Calculated properties

compound & system & functional & remark & result \\
\hline
gas-phase dissociative ionization e⁻ + CF3OCF=CF2 → CF3O⁺ (much stretched) + C2F3 + 2 e⁻ & parent molecule: perfluoro(methyl vinyl ether) & CCSD(T)//ωB97X-D3(BJ) & DFT may falsely share the charge between the ion's pieces & thermochemical reaction threshold ΔE(0 K) 17.62 eV \\
InGaZnO4 in the amorphous state & Zn atom (bonded to 4 O; 3.80 Å from the defect) at an O vacancy (charge +2; the missing O was bonded to 2 Ga and 1 Zn; nearest metals Ga at 2.3 Å, Zn at 2.4 Å, Ga at 2.4 Å, Ga at 3.1 Å and In at 3.5 Å) & r2SCAN meta-GGA & such values missed their lab check; a learned potential made the glass; the sign means little, as η is near 1 & ⁶⁷Zn quadrupole coupling C_Q (eQV_zz/h) 24.3 MHz; EFG asymmetry parameter η 0.97 \\